[rev-vdW-DF2 with spin-orbit coupling] 3-layer stack of BN in Ab Ca Ab stacking, sites lettered from the bottom, anions in capitals (remark: not checked against measurements): valence-band maximum (VBM) energy referenced to the upper vacuum level, at a fraction 0.95 of the path from Γ to K = -5.948 eV, fraction of the VBM state localized on layer 1 from the bottom = 10 %, fraction of the VBM state localized on layer 2 from the bottom = 79 %, fraction of the VBM state localized on layer 3 from the bottom = 10 %, CBM energy at the M point referenced to the top-surface vacuum level = -1.548 eV, fraction of the CBM probability density in layer 1 from the bottom = 29 %
[r²SCAN+rVV10//rev-vdW-DF2] the reaction I2* → 2 I* on Ru/Si-terminated CsCl-type RuSi(110) (remark: the same calculation in rev-vdW-DF2 missed its lab check; no saddle, as the path falls straight to the products; a reactant or product has no intact minimum): apparent barrier along the proposed path, referenced to the gas-phase reactant = -2.21 eV